Simulation summary

Q: What does MACE-MPA-0 (machine-learned potential) give for a neutral Cu monovacancy (VCu) in Ba2CuO2Cl in R-3m (24-atom cell, from the pure elements)?
A: The formation energy E_f is 1.0 eV.

Q: What does DFT-PBEsol give for GeSiC in C2/m (remark: doubtful: it includes the strain energy of another functional's geometry)?
A: The formation energy is 0.4 eV atom⁻¹.

Q: What does PET-OMat-S+D3(BJ) (machine-learned potential) give for Li at the Na position (LiNa) in NaLaO2 in R-3m (1 in 7)?
A: The substitution energy E_sub is 0.0 eV.

Q: What does DFT-r2SCAN give for ordered MgSe0.4Te0.6(100) in C2/m (13.7 Å film)?
A: The ionization potential (IP) is 5.4 eV.

Q: What does MACE-MPA-0 (machine-learned potential) give for ordered Ba0.5Sr0.5Zr0.5Ti0.5O3(100) in I-4 (5.7 Å film)?
A: The surface energy is 0.7 J m⁻².

Q: What does r2SCAN+rVV10 give for SnBiSbSe4 in R3m?
A: The calculated energy band gap is 0.3 eV.

Task: estimate the vdW-DF-cx result for Ni2B(101) in I4/mcm (8.0 Å film).
Answer: electronic DOS in a window of about ±0.2 eV centered on the Fermi energy 0.611 states/eV per atom

Q: What does DFT-PBEsol give for ordered Zr0.5Ti0.5GeSi(100) in C2 (4.4 Å film)?
A: The nearest-neighbor distance averaged over all atoms is 2.531 Å, the z_max − z_min of the slab's atomic positions is 2.853 Å and the closest atom–atom distance is 2.496 Å.

Task: estimate the DFT-PBEsol result for a neutral C-on-N antisite (next to 6 Mo) in TiMoCN in P3m1 (32-atom cell).
Answer: average outward relaxation of the first-neighbor shell around the defect -0.030 Å and largest host-atom relaxation distance 0.083 Å

Task: estimate the MACE-MPA-0 (machine-learned potential) result for SrPbRuFeO6 in F-43m (remark: doubtful: the cell and its end members may not have kept one structure).
Answer: Sr2RuFeO6–Pb2RuFeO6 mixing energy (Fm-3m endmembers as reference) 14.17 meV/atom

Task: estimate the DFT-PBEsol result for IrTe2(010) in C2/m (8.0 Å film).
Answer: surface energy 1.1 J m⁻²

Task: estimate the DFT (LDA) result for substitutional Zn (ZnCo) in α-Co in P6_3/mmc (6.25% Zn).
Answer: electronic DOS in a window of about ±0.4 eV centered on the Fermi energy 0.936 states/eV per atom, spin polarization around the Fermi energy -59.88 %, M_tot per cell 23.64 μ_B and largest atomic spin magnetic moment 1.600 μ_B

Q: What does HSE06@PBE give for the (010) surface of GeSiO4 in P21/c (8.6 Å film)?
A: The electron affinity χ is 5.0 eV.

Q: What does TPSS give for ordered In0.25Ga0.25Al0.5Sb in I-42m (remark: doubtful)?
A: The electron effective mass is 0.12 m_0.

Q: What does BLYP+D3 give for Pb substituting for In (site 2 of 2) in In2GaP3 in P3m1 (1 in 8) (remark: doubtful: it includes the strain energy of another functional's geometry)?
A: The substitution energy E_sub is 1.2 eV.

Q: What does DFT (LDA) give for Zr2InC MAX phase(11-20) (8.3 Å film) (remark: doubtful: it includes the strain energy of another functional's geometry)?
A: The surface energy is 2.3 J m⁻².

Q: What does PW91 give for lonsdaleite Si(11-20) (9.6 Å film, hydrogen-capped)?
A: The electron affinity χ is 3.5 eV.

Q: What does PET-MAD-S 1.6 (machine-learned potential) give for Sc5InN6 in C2/m?
A: The minimum optical phonon frequency ω_min at the Γ point (imaginary modes negative) is 135.8 cm^-1.

Q: What does PET-MAD-S 1.6 (machine-learned potential) give for CoTe2(010) in Pnnm (12.4 Å film)?
A: The surface energy is 0.4 J m⁻².

Task: estimate the HSE06@PBE result for BSbO4(100) in I-4 (12.0 Å film).
Answer: electron affinity χ 3.5 eV

Task: estimate the PET-OMat-S (machine-learned potential) result for RuNi7Si4 in C2/m.
Answer: bulk modulus B 206 GPa

Task: estimate the rev-vdW-DF2 result for a neutral Se monovacancy (VSe) in HfSSe in P2_1/m (24-atom cell).
Answer: calculated widest band gap in the vicinity of the Fermi level 1.170 eV and calculated gap between the highest occupied and lowest unoccupied levels 0.000 eV

Q: What does HSE06@PBE give for ordered W0.5Mo0.5S1.5Se0.5 in Cm?
A: The calculated direct band gap is 1.938 eV.

Q: What does PET-OMAD-S (machine-learned potential) give for KSn2SiP3 in Pmc2_1?
A: The speed of sound (shear waves, polycrystal) is 1.948 km/s and the θ_D from elastic constants is 218.2 K.